| compound | space group | system | functional | result |
|---|---|---|---|---|
| cubic titanium platinum silicide TiPtSi | F-43m, No. 216 | at 4 GPa | r2SCAN | volume 17 Å³/atom |
| TaRuAs | F-43m | +3% biaxial strain in the (111) plane, other dimensions held | evGW0@r2SCAN | calculated smallest direct gap 0.891 eV |